Calculated properties

Formula & Symmetry & Functional & Calculated electronic band gap [eV] \\
\hline
rhombohedral BeGeP2 & No. 160 & DFT (PBEsol) & 0.00 \\